DFT results

Task: estimate the DFT (r2SCAN) result for titanium diffusion via vacancies in rhenium (space group P63/mmc, no. 194) (substitutional on the Re site, paired with V_Re) (remark: not checked against measurements).
Answer: migration energy for three-dimensional diffusion 1.63 eV, highest saddle-point energy for solute jumps, relative to the most stable solute–vacancy pair 0.25 eV and Eb(solute–vacancy), with Eb > 0 for attraction 0.27 eV

Q: What does r2SCAN+rVV10 give for a magnesium interstitial defect (Mg(i)) in wurtzite cadmium sulfide (space group P63mc, no. 186)?
A: The Bader charge on Mg for defect charge state q = +2 is 1.71 e.

Task: estimate the DFT (r2SCAN) result for an O atom (bonded to 2 In and 2 Zn at 1.89 to 2.34 Å) in amorphous oxide with a metal composition of In:Ga:Zn = 3:1:2 (no defects, quench #7) (remark: such values missed their lab check; a learned potential made the glass).
Answer: ¹⁷O NMR quadrupolar coupling parameter C_Q 2.68 MHz and quadrupole asymmetry parameter η 0.54

Q: What does ωB97X-D3(BJ) give for the transition structure for formation of Sn(C2H5)Cl3 and Zn(C2H5)Cl via gas-phase ligand exchange of SnCl4 with Zn(C2H5)2 (singlet pathway)?
A: The interatomic distance R(Zn-Cl) of the incipient bond is 2.83 angstrom and the MBO of the forming Zn–Cl bond is 0.14.

Task: estimate the rev-vdW-DF2 result for the reaction CH2CC* + O* → CHCC* + OH* on Ru(10-15) (remark: not checked against measurements).
Answer: reaction energy with each species adsorbed separately 0.56 eV

Q: What does PBE0-D3(BJ)/SMD//B3LYP-D4 give for the aqueous cleavage of the Si-O bond of Si(CH3)3-OSi(CH3)2(OSi(CH3)3) by acid hydrolysis with H3O⁺ (3 further explicit waters, etchant at 1 mol/L, direct path with no adduct) (remark: this method missed its lab check; probably too high, as the hydronium must stay beside the bond)?
A: The reactant-complex free energy at 25 °C, referenced to the free reactants is 18.4 kJ mol⁻¹, the Gibbs energy of the transition state relative to the separated reactants (Si-O forms and Si-O breaks, 25 °C) is 92.1 kJ/mol and the relative Gibbs energy of the post-reaction complex (25 °C, separated reactants as zero) is 29.7 kJ mol⁻¹.

Task: estimate the CCSD(T)//ωB97X-D3(BJ) result for the reaction AlH2(OH2)(g) + e⁻ → AlH(OH2)⁻(g, weakly bound fragment complex) + H(g) (remark: not checked against measurements).
Answer: thermochemical reaction threshold ΔE(0 K) 2.06 eV

Task: estimate the harmonic transition-state theory on RPBE//rev-vdW-DF2 result for H loss from SiHI3* to give SiI3* and H* on Si-terminated C49-TiSi2(021) (a axis shortest, b axis longest) (remark: the surface itself rearranges; an adsorbate has partly split).
Answer: base-10 logarithm of the per-site reverse rate constant in s⁻¹ at 300 °C and unit coverages 5.7